Simulation summary

When a pair made of a C substitutional on O and a Ga substitutional on Al (C_O–Ga_Al) in sapphire (Al2O3) (charge +3, spin 1/2, about C1 symmetry, nucleus: O with 3 Al at 1.82 to 1.96 Å and 1 Ga at 1.91 Å, 2.69 Å from the atom with the most spin) is calculated with r2SCAN on HSE06 geometries (remark: in a test radical the isotropic part was over 25% off the all-electron value), the ¹⁷O Fermi contact term is -13.7 MHz and the ¹⁷O dipolar hyperfine coupling T (A∥ = a_iso + 2T) is -6.92 MHz.
When a pair made of a Sn substitutional on Si and Cu in an interstitial position (Sn_Si–Cu_i) in alpha-quartz SiO2 (P3221, trigonal) (charge 0, spin 1/2, about C1 symmetry, nucleus: O with 1 Si at 1.60 Å and 1 Sn at 1.96 Å, 1.96 Å from the atom with the most spin) is calculated with DD-PBE0 on HSE06 geometries (remark: this charge is never the stable one), the ¹⁷O Fermi contact term is -77.0 MHz, the ¹⁷O dipolar hyperfine coupling T (A∥ = a_iso + 2T) is -17.2 MHz, the ¹⁷O quadrupolar coupling constant CQ is -4.39 MHz and the integrated spin magnetization in the atom's Voronoi volume is 0.099 electrons.
When Al on Hf's site next to Y on Zr's site in HfZrO4 (Pc) (polar orthorhombic phase, Hf and Zr in alternate (001) planes, charge -1, spin 1/2, about C1 symmetry, nucleus: O with 1 Al at 1.98 Å, 1 Hf at 2.05 Å and 1 Zr at 2.21 Å, 2.47 Å from the atom with the most spin) is calculated with HSE06 (remark: this charge is never the stable one), the ¹⁷O Fermi contact term is -23.4 MHz, the ¹⁷O dipolar hyperfine coupling T (A∥ = a_iso + 2T) is -18.0 MHz, the ¹⁷O quadrupolar coupling constant CQ is -1.45 MHz, the EFG asymmetry parameter η is 0.41, the integrated spin magnetization in the atom's Voronoi volume is 0.105 electrons and the s-orbital spin population in the atom's PAW sphere is 0.004 electrons.
When a pair made of a S substitutional on O and a Sn substitutional on Hf (S_O–Sn_Hf) in m-HfO2 (charge +1, spin 1/2, on the O site with 3 Hf at a mean 2.08 Å, about C1 symmetry, nucleus: O with 3 Hf at 2.08 to 2.14 Å, 2.97 Å from the atom with the most spin) is calculated with r2SCAN on HSE06 geometries (remark: this charge is never the stable one; in a test radical the isotropic part was over 25% off the all-electron value), the ¹⁷O Fermi contact term is -8.48 MHz and the ¹⁷O dipolar hyperfine coupling T (A∥ = a_iso + 2T) is -5.03 MHz.
When a pair made of an Al substitutional on Zr and a Cl substitutional on O (Al_Zr–Cl_O) in monoclinic ZrO2 (charge +1, spin 1/2, on the O site with 3 Zr at a mean 2.09 Å, about C1 symmetry, nucleus: O with 4 Zr at 2.14 to 2.41 Å, 2.51 Å from the atom with the most spin) is calculated with r2SCAN on HSE06 geometries (remark: this charge is never the stable one; in a test radical the isotropic part was over 25% off the all-electron value), the ¹⁷O Fermi contact term is -7.80 MHz and the ¹⁷O dipolar hyperfine coupling T (A∥ = a_iso + 2T) is -5.88 MHz.